{"formula": "WMoS2Se2", "sg": "P-6m2", "case": "-0.5% uniaxial strain along [1-100]", "xc": "GFN1-xTB (tight binding)", "remark": "doubtful: it relaxed to a cell whose proportions differ from the given one's by over 8%", "energy relative to the unstrained cell [meV/atom]": 0.238, "uniaxial stress, positive in tension [GPa]": -0.835}
{"formula": "monoclinic HfO2", "sg": "P21/c", "case": "+3% uniaxial strain along [010]", "xc": "PBE", "energy relative to the unstrained cell [meV/atom]": 8.529, "uniaxial stress, positive in tension [GPa]": 8.132}
{"formula": "ordered Si0.5Ge0.5", "sg": "P3m1, #156", "case": "under uniaxial strain of -0.5% in the [1-100] direction", "xc": "LDA", "energy relative to the unstrained cell [meV/atom]": 0.303, "uniaxial stress, positive in tension [GPa]": -0.837}
{"formula": "RhNiAl2", "sg": "P4/mmm, #123", "case": "under uniaxial strain of -1.2% in the [001] direction", "xc": "MACE-MPA-0 (machine-learned potential)", "energy relative to the unstrained cell [meV/atom]": 1.010, "uniaxial stress, positive in tension [GPa]": -2.136}
{"formula": "TaNb2V3N6", "sg": "Pm", "case": "-2% uniaxial strain along [010]", "xc": "PET-OMat-S (machine-learned potential)", "energy relative to the unstrained cell [meV/atom]": 7.336, "uniaxial stress, positive in tension [GPa]": -12.00}
{"formula": "PbSiCSn", "sg": "Pmm2, #25", "case": "under uniaxial strain of +1% in the [010] direction", "xc": "rev-vdW-DF2", "remark": "doubtful", "energy relative to the unstrained cell [meV/atom]": 0.559}
{"formula": "MgZnSnO4", "sg": "Imma, #74", "case": "+3% (001) biaxial strain, out-of-plane dimension fixed", "xc": "SevenNet-0 (machine-learned potential)", "energy relative to the unstrained cell [meV/atom]": 19.18, "mean in-plane stress, positive in tension [GPa]": 7.898}
{"formula": "ordered W0.5Mo0.5S0.75Te1.25", "sg": "Pm, #6", "case": "biaxial ε∥ = -2.4%, (001) plane", "xc": "rev-vdW-DF2", "remark": "doubtful", "energy relative to the unstrained cell [meV/atom]": 16.78}
{"formula": "Na2Ag3Cl5", "sg": "C2/m, #12", "case": "biaxial ε∥ = -3%, (100) plane", "xc": "PBEsol", "energy relative to the unstrained cell [meV/atom]": 5.491, "mean in-plane stress, positive in tension [GPa]": -1.425}
{"formula": "Sb3As", "sg": "R-3m, #166", "case": "biaxial ε∥ = +1.5%, (0001) plane", "xc": "LDA", "energy relative to the unstrained cell [meV/atom]": 4.184, "mean in-plane stress, positive in tension [GPa]": 1.590}
{"formula": "ordered Sn0.5GeSi1.5N4", "sg": "C2, #5", "case": "+2% (001) biaxial strain, out-of-plane dimension fixed", "xc": "PBEsol", "energy relative to the unstrained cell [meV/atom]": 13.03, "mean in-plane stress, positive in tension [GPa]": 9.388}
{"formula": "tetragonal ZrO2", "case": "-1.5% (001) biaxial strain, out-of-plane dimension fixed", "xc": "PBEsol", "energy relative to the unstrained cell [meV/atom]": 10.20, "mean in-plane stress, positive in tension [GPa]": -9.574}
{"formula": "TaN", "sg": "P-62m", "case": "+3% biaxial strain in the (0001) plane", "xc": "PBEsol", "energy relative to the unstrained cell [meV/atom]": 41.89, "mean in-plane stress, positive in tension [GPa]": 19.25}
{"formula": "In2Ga8As5Sb5", "sg": "Cm", "case": "+2% biaxial strain in the (001) plane", "xc": "PET-OMat-S (machine-learned potential)", "energy relative to the unstrained cell [meV/atom]": 6.491, "mean in-plane stress, positive in tension [GPa]": 1.814}
{"formula": "GeSiN2O", "sg": "P21, #4", "case": "biaxial ε∥ = +0.75%, (100) plane", "xc": "PET-OMat-S (machine-learned potential)", "energy relative to the unstrained cell [meV/atom]": 1.064, "mean in-plane stress, positive in tension [GPa]": 1.694}
{"formula": "PbHfNP", "case": "freestanding sheet, +3% equibiaxial in-plane strain", "xc": "MACE-MPA-0 (machine-learned potential)", "energy relative to the unstrained cell [meV/atom]": 17.49, "mean in-plane stress, positive in tension [N/m]": 3.472}
{"formula": "ordered Zn0.5Cd0.5Te", "sg": "R3m, #160", "case": "biaxial ε∥ = +1.5%, (0001) plane", "xc": "MACE-MPA-0 (machine-learned potential)", "energy relative to the unstrained cell [meV/atom]": 3.343, "mean in-plane stress, positive in tension [GPa]": 1.053}
{"formula": "ordered Mg0.5Cd0.5Ga2O4", "sg": "F-43m, #216", "case": "biaxial ε∥ = +2%, (001) plane", "xc": "GFN1-xTB (tight binding)", "energy relative to the unstrained cell [meV/atom]": 2.186, "mean in-plane stress, positive in tension [GPa]": 1.488}
{"formula": "Ga5AsSb4", "sg": "I-4m2", "case": "+2% biaxial strain in the (110) plane", "xc": "MACE-MPA-0 (machine-learned potential)", "energy relative to the unstrained cell [meV/atom]": 4.610, "mean in-plane stress, positive in tension [GPa]": 1.279}
{"formula": "MgTaNbO6", "sg": "P-421m, #113", "case": "ε = -2.4% along [001], all other strain components zero", "xc": "MACE-MPA-0 (machine-learned potential)", "energy relative to the unstrained cell [meV/atom]": 8.335, "uniaxial stress, positive in tension [GPa]": -9.594}
{"formula": "Li2NbOsO6", "sg": "R3, #146", "case": "biaxial ε∥ = +1.2%, (0001) plane", "xc": "SevenNet-0 (machine-learned potential)", "energy relative to the unstrained cell [meV/atom]": 1.564, "mean in-plane stress, positive in tension [GPa]": 1.938}
{"formula": "WTi3O8", "sg": "P2/m, #10", "case": "+2.25% [010]/[001] shear strain", "xc": "PBEsol", "energy relative to the unstrained cell [meV/atom]": 1.850, "shear stress [GPa]": 2.477}
{"formula": "cubic perovskite SrCoO3", "sg": "Pm-3m, #221", "case": "biaxial ε∥ = +1%, (001) plane", "xc": "PET-OMat-S (machine-learned potential)", "energy relative to the unstrained cell [meV/atom]": 0.759, "mean in-plane stress, positive in tension [GPa]": 1.017}
{"formula": "BaSiO3", "sg": "Amm2, #38", "case": "biaxial ε∥ = +2%, (001) plane", "xc": "RPBE", "energy relative to the unstrained cell [meV/atom]": 6.972, "mean in-plane stress, positive in tension [GPa]": 3.815}